Formula & Case & Method & Remark & Result \\
\hline
HF adsorbed at the bare (100) facet of NiO & coverage 0.73 per nm², intact & r2SCAN+rVV10 & no Hubbard U; at best metastable, as a reacted form is lower in r2SCAN+rVV10 & shortest F-Ni bond length between adsorbate and surface 2.12 Å; shortest hydrogen bond donated by the adsorbate's F-H group, H···O distance 1.30 Å; maximum change in F–H bond length upon adsorption 0.159 Å \\
atomic F adsorbed on bare Ni(111) & coverage 1.20 per nm² & vdW-DF2 & - & shortest F-Ni bond length between adsorbate and surface 2.09 Å \\
CH3F adsorbed on Ni-terminated δ-Ni2Si(100) (axes b < a < c) & - & rev-vdW-DF2 & - & minimum adsorbate–surface F–Ni distance 2.19 Å; r(C–H) within the adsorbate 1.10 Å; r(C–F) within the adsorbate 1.43 Å \\
MoF$_{6}$ adsorbed on the clean NiSi(010) surface, indexed in the Pnma setting with b shortest & coverage 0.89 per nm², intact & r2SCAN+rVV10 & partly dissociated, with a bond stretched by over 18%; the thin slab distorts; the surface is metastable, as it has a lower form; at best metastable, as a reacted form is lower in r2SCAN+rVV10 & shortest F-Ni bond length between adsorbate and surface 2.13 Å; shortest F-Si bond length between adsorbate and surface 1.67 Å; maximum change in Mo–F bond length upon adsorption 0.415 Å \\